Calculated properties

rVV10 predicts that Mo₂S₅TeW (P3m1, trigonal) (biaxially strained by +0.5% in the (0001) plane) has a computed band gap of 0.00 eV.
hybrid DFT (HSE06) gives Cd₃STe₃Zn (Pmm2, orthorhombic) an average volume per atom of 30.9 Å³/atom.
DFT (r2SCAN) gives Al₇As₃P₂Sb₂ (R3m, rhombohedral) a directionally averaged hole effective mass (harmonic mean) of 0.294 m_e.
rVV10 gives gamma-GaSe (R3m) (+1% uniaxial strain along [1-100]) a wavenumber of the lowest-lying optical phonon at the Brillouin zone centre (negative if imaginary) of 54.39 cm^-1.
PET-OMAD-S (machine-learned potential) predicts that Ti2CuB2 (Cmmm) has a B_0 of 177 GPa.
LDA (VWN) predicts that SSe₃TaW (Pm, monoclinic) ((001) biaxial strain, ε_∥ = +1.5%, ε_⊥ = 0) has a density of states N(E) averaged over approximately E_F ± 0.2 eV of 0.497 states/eV per atom.
DFT (PBEsol) gives Mg₃S₇Zn₄ (R3m, rhombohedral) a static k value of 8.1.
HISS gives Ti4IrRh (P4/mmm) a wavenumber of the lowest-lying optical phonon at the Brillouin zone centre (negative if imaginary) of 109.9 cm^-1.
DFT (r2SCAN) predicts that La₂MgY (Fm3̄m, cubic) (keeping the CaMgLa₂ lattice) has a density of states N(E) averaged over approximately E_F ± 0.2 eV of 1.235 states/eV per atom, an average Fermi velocity of 3.152 10⁵ m/s, a Drude ħω_p (rms average over x, y and z) of 3.259 eV and a ρ_0λ averaged over transport directions of 17.49 10⁻¹⁶ Ω m².
rVV10 gives delafossite AgAlO₂ (R3̄m, rhombohedral) (biaxially strained by +0.8% in the (0001) plane) a strain-induced change in total energy of 1.383 meV/atom and an average in-plane stress (tensile positive) of 2.695 GPa.
hybrid DFT (HSE06) predicts that NbRu₆Ti (P4/mmm, tetragonal) has a heat of formation of -0.21 eV/atom.
DFT (PBEsol) gives W2IrNi (Pmm2) (+3% uniaxial strain along [100]) a density of states N(E) averaged over approximately E_F ± 0.2 eV of 0.639 states/eV per atom, an average Fermi velocity of 4.221 10⁵ m/s and an applied uniaxial stress (σ > 0 for tension) of 12.85 GPa.
DFT (PBEsol) predicts that AlAs₃Ga₃P (Pmm2, orthorhombic) (+1.5% uniaxial strain parallel to [010]) (remark: doubtful) has a mean clamped-ion dielectric constant of 12.05 and a mean long-wavelength refractive index of 3.471.
hybrid DFT (HSE06) predicts that N₃NbZr₂ (Immm, orthorhombic) has an average volume per atom of 11.4 Å³/atom.
optB86b-vdW gives Be₂Cd₂S₃Se (Amm2, orthorhombic) (pressurized to 5 GPa) a computed band gap of 1.57 eV.
rVV10 gives Ga₂GeO₆Zn (P3̄m1, trigonal) a B_0 of 86 GPa.
SevenNet-0+D3(BJ) (machine-learned potential) gives HgMg₄O₆Zn (P3̄m1, trigonal) a heat of formation of -2.17 eV/atom.
DFT (PBEsol) predicts that Bi₂NiPt (P3̄m1, trigonal) has a single-crystal elastic constant C13 of 87.93 GPa, a single-crystal elastic constant C33 of 186.4 GPa, a single-crystal elastic constant C44 of 44.71 GPa, a Poisson's ratio (Voigt–Reuss–Hill average) of 0.352, an aggregate compressional wave velocity V_P of 3.483 km/s and a shear sound speed (polycrystalline) of 1.666 km/s.
hybrid DFT (HSE06) predicts that W2C (I4/mcm) has a heat of formation of 0.41 eV/atom. Experiment gives W2C (phase not stated) a formation enthalpy of -6.3 kcal/mol (298 K, combustion calorimetry).
DFT (PBEsol) gives Al₂MoNb (P4/mmm, tetragonal) (remark: doubtful: the cell is unstable against strain in DFT) a single-crystal elastic constant C11 of 173.5 GPa, a single-crystal elastic constant C12 of 236.0 GPa, a single-crystal elastic constant C13 of 113.8 GPa, a single-crystal elastic constant C33 of 260.1 GPa and a single-crystal elastic constant C44 of 105.0 GPa.
DFT (PBEsol) gives BiIn (P4/nmm, tetragonal) a density of states N(E) averaged over approximately E_F ± 0.4 eV of 0.353 states/eV per atom.
hybrid DFT (HSE06) predicts that B2PBi (R3m) (on the lattice of B2PSb) has a computed minimum direct band gap of 1.533 eV.
PET-OMAD-S (machine-learned potential) gives AlNb₂V₃ (R3̄m, rhombohedral) (biaxially strained by +2.4% in the (112̄0) plane) a strain-induced change in total energy of 10.68 meV/atom and an average in-plane stress (tensile positive) of 4.761 GPa.
DFT (r2SCAN) predicts that CsRbV2N4 (F-43m) has a wavenumber of the lowest-lying optical phonon at the Brillouin zone centre (negative if imaginary) of 57.97 cm^-1.
hybrid DFT (HSE06) gives GeSiSn₂ (P6̄m2, hexagonal) a heat of formation of 0.09 eV/atom.
MACE-MPA-0 (machine-learned potential) gives CaSb₂V (R3m, rhombohedral) (remark: doubtful: it relaxed to a cell whose proportions differ from the given one's by over 8%) a wavenumber of the lowest-lying optical phonon at the Brillouin zone centre (negative if imaginary) of 97.59 cm^-1.
vdW-DF gives Au₂HgPbTe₄ (I4̄2m, tetragonal) a wavenumber of the lowest-lying optical phonon at the Brillouin zone centre (negative if imaginary) of 21.95 cm^-1.
PET-MAD-S 1.6 (machine-learned potential) gives CsF₆LiZr (P312, trigonal) an average volume per atom of 18.5 Å³/atom.
HSE06+D3 gives Zn2F3I (Cm) an average volume per atom of 23.8 Å³/atom.
DFT (PBEsol) gives Ge₄NiPtY₂Zn₂ (C222, orthorhombic) a B_0 of 117 GPa.
DFT (r2SCAN) predicts that Ca3AlN3 (P4/mmm) (+2% uniaxial strain along [001]) has a density of states N(E) averaged over approximately E_F ± 0.2 eV of 0.249 states/eV per atom, a strain-induced change in total energy of 2.442 meV/atom and an applied uniaxial stress (σ > 0 for tension) of 2.366 GPa.
DFT (PBEsol) gives TaFe2Ga (Fm-3m) an average volume per atom of 12.5 Å³/atom.